[r²SCAN] RhPdZnGa [P4mm], (110) surface, 12.9 Å film: work function φ = 4.84 eV
[GGA-PBEsol] Mo-Cr compound MoCr4 [I4/m, no. 87], (1 0 1) surface, slab thickness = 10.6 Å: average DOS within approximately ±0.2 eV of the Fermi level = 0.988 states/eV per atom
[PET-OMat-S (machine-learned potential)] La-Ni-Ga compound La2Ni2Ga [P4/mbm, no. 127]: V/N = 21.2 Å³ per atom
[optB88-vdW] ordered MgHf0.5Zr0.5Rh2 [P4/mmm, no. 123]: average DOS within approximately ±0.4 eV of the Fermi level = 0.338 states/eV per atom
[r²SCAN] melilite-type Sr2ZnSi2O7, Sb_Zn defect, 1 of 4 replaced (remark: doubtful: two programs disagree under PBEsol): ΔE_sub = 4.49 eV
[PBEsol+D3] sodium aluminum selenide NaAlSe2 [I-42d, no. 122]: calculated E_gap = 2.70 eV
[HSE] ZnPVO5 [C2/c, no. 15], Vac_P^{0} defect, cell size N_atoms = 32: average outward relaxation of the first-neighbor shell around the defect = 0.281 Å, largest displacement of a host atom = 0.370 Å
[OFR2] scandium hafnium tantalum carbide Sc2HfTaC4 [P2/m, no. 10], Sc_Hf^{0} defect, cell size N_atoms = 32: average DOS within approximately ±0.4 eV of the Fermi level = 0.370 states/eV per atom
[SG4] Pd15PtGe8Si8 [I4mm, no. 107]: average DOS within approximately ±0.4 eV of the Fermi level = 0.276 states/eV per atom
[PET-MAD-S 1.6 (machine-learned potential)] Sc-Cu-In compound ScCuIn [P6_3/mmc, no. 194], Hf_Sc defect, 1 of 12 replaced: ΔE_sub = 0.48 eV
[PET-OMat-S (machine-learned potential)] ordered AgAl0.75Ga0.25Te2 [P1, no. 1]: transverse elastic wave velocity in the polycrystal = 1.643 km/s, Debye temperature derived from elastic moduli = 174.1 K
[r²SCAN] indium nickel oxide InNiO3 [R3c, no. 161], (11-20) surface, slab thickness = 7.8 Å: maximum local spin moment = 1.055 μB
[r²SCAN] zinc indium telluride ZnIn5Te8 [C2, no. 5], V_Te^{0} defect (site 2 of 4), relative to the pure elements, supercell of 28 atoms: formation energy E_f = 0.46 eV
[HSE03] cobalt nickel silicide CoNiSi [Pnma, no. 62], (1 1 0) surface, slab thickness = 7.3 Å (remark: doubtful): work function φ = 4.58 eV
[r²SCAN] hafnium nickel germanide HfNiGe2 [Pmn2_1, no. 31]: average DOS within approximately ±0.2 eV of the Fermi level = 0.384 states/eV per atom
[GGA-PBEsol] Ta-Ru-Al compound Ta3Ru4Al [R-3m, no. 166]: average DOS within approximately ±0.2 eV of the Fermi level = 0.785 states/eV per atom, shear modulus (VRH average) = 56.81 GPa, polycrystalline Young's modulus (Hill) = 159.1 GPa, elastic stiffness constant C11 = 395.9 GPa, elastic stiffness constant C12 = 212.9 GPa, elastic stiffness constant C13 = 192.6 GPa
[HSE] beryllium zinc sulfide BeZn4S5 [R3m, no. 160]: calculated direct gap E_g,dir = 3.626 eV, direction-averaged hole mass m_h (harmonic mean) = 0.450 m_e
[r²SCAN] Ta-Pd compound TaPd [P4/nmm, no. 129], (1 1 0) surface, slab thickness = 7.0 Å: mean distance to the closest neighbouring atom = 2.638 Å, extent of the slab's atomic coordinates along the surface normal = 4.679 Å, separation of the closest pair of atoms = 2.614 Å
[GGA-PBEsol] titanium molybdenum carbide TiMoC [I4_1md, no. 109]: average DOS within approximately ±0.4 eV of the Fermi level = 0.655 states/eV per atom
[GGA-PBEsol] Ir-Au compound IrAu8 [I4/mmm, no. 139], (1 1 0) surface, slab thickness = 6.1 Å: surface energy γ = 1.26 J/m2
[PET-MAD-S 1.6 (machine-learned potential)] strontium scandium telluride SrSc2Te4 [P2_1/m, no. 11], Ag_Sr defect, 1 of 4 replaced: ΔE_sub = 4.35 eV
[DFT-LDA] CsVCl6 [F-43m], (110) surface, 10.6 Å film (remark: doubtful: it includes the strain energy of another functional's geometry): surface energy γ = 0.09 J/m2
[DFT-LDA] tetragonal BaWO4, Bi_W defect, 1 of 4 replaced: calculated width of the largest electronic gap close to E_F = 2.201 eV, calculated E_LUMO − E_HOMO = 0.000 eV
[HSEsol] fergusonite GdNbO4 (1 1 0) surface, slab thickness = 14.4 Å: magnetic moment = 1.17 Bohr magnetons per atom
[WC] AgCuZnGeTe4 [I-4, no. 82], Au_Ag defect, 1 of 4 replaced: average DOS within approximately ±0.4 eV of the Fermi level = 0.208 states/eV per atom
[HSE] Ca3As2P [P-62m, no. 189], Li_Ca defect (site 2 of 2), 1 of 18 replaced: calculated width of the largest electronic gap close to E_F = 0.444 eV, calculated E_LUMO − E_HOMO = 0.000 eV
[vdW-DF-cx] yttrium germanide Y2Ge3 [C2/m, no. 12]: average DOS within approximately ±0.4 eV of the Fermi level = 0.378 states/eV per atom
[HSEsol] Ba-Mn-Bi compound BaMn2Bi2 [I4/mmm, no. 139], (1 0 1) surface, slab thickness = 12.9 Å (remark: not the ground state): magnetic moment = 1.74 Bohr magnetons per atom
[GGA-PBEsol] chalcopyrite CuGaTe2 [I-42d], Sc substituting for Ga, 1 in 8: calculated width of the largest electronic gap close to E_F = 0.506 eV, calculated E_LUMO − E_HOMO = 0.506 eV [experimental value: undoped CuGaTe2 (chalcopyrite, I-42d): band gap 1.23 eV]
[GGA-PBEsol] B-Nb2O5 [C2/c, no. 15], Se_Nb defect, 1 of 8 replaced: net spin magnetic moment per cell = 1 μB, maximum local spin moment = 0.127 μB
[PET-MAD-S 1.6 (machine-learned potential)] Zr-Pd compound Zr3Pd5 [P4/mmm, no. 123]: enthalpy of formation = -0.76 eV/atom
[GGA-PBEsol] W2S5O [I4/mmm, no. 139]: bulk modulus = 117 GPa